Calculated properties

Calculations on trigonal H2CdO2 [P-3m1, No. 164] with PBE+D3(BJ) yield an electron effective mass of 0.31 electron masses.
Calculations on a sheet of Sn3GeS8 [P2/m] (2 layers) with PBE+D3(BJ) (remark: doubtful) yield an electron effective mass of 0.51 electron masses.
Calculations on monoclinic MnZnCl4 [C2/m, No. 12] with r2SCAN+rVV10 yield an electron effective mass of 1.08 electron masses.
Calculations on a 2D form of 4H-CdI2 [P63mc, No. 186] (layer count 1) with r2SCAN+D4 yield an electron effective mass of 0.47 electron masses.
With PBEsol, we obtain for rhombohedral In2AlGaS6 [R3, No. 146] an electron effective mass of 0.11 electron masses.
Calculations on monoclinic Y3In3AlGaN8 [Cm, No. 8] with LDA yield an electron effective mass of 0.18 electron masses.
With PBE+D3(BJ), we obtain for a sheet of Sb2OTe2 [C2/m] (1 layer) an electron effective mass of 0.79 electron masses.
Calculations on Ba2SnPbZr4O12 [Amm2] with SCAN (remark: doubtful) yield an electron effective mass of 1.16 electron masses.
Calculations on monoclinic HfTiN2Cl2 [P21/m, No. 11] with LDA+U (remark: doubtful) yield an electron effective mass of 0.58 electron masses.
With r2SCAN, we obtain for triclinic NaAg3Ge2S6 [P1, No. 1] an electron effective mass of 0.24 electron masses.
With PBEsol, we obtain for MgZn3F8 [Immm] an electron effective mass of 0.46 electron masses.
With PBE+D3, we obtain for rhombohedral InGaAl2O6 [R3, No. 146] an electron effective mass of 0.30 electron masses.